Computed values

Ti2NSb [R3m] was studied in PBEsol (remark: without LO-TO splitting), where its top zone-centre optical mode equals 563 cm-1.
Within MACE-MPA-0 (machine-learned potential), monoclinic AlCdCuTe₃ [Cm, #8] (remark: without LO-TO splitting) is found to have a top zone-centre optical mode of 295 cm-1.
orthorhombic Cr₂MgO₅ [Cmcm, #63] was studied in r2SCAN (remark: without LO-TO splitting), where its top zone-centre optical mode equals 968 cm-1.
orthorhombic Ca₃BaS₄ [Cmmm, #65] (shear strain of +1.5% between the [001] and [100] directions) was studied in PBEsol (remark: without LO-TO splitting), where its top zone-centre optical mode equals 274 cm-1.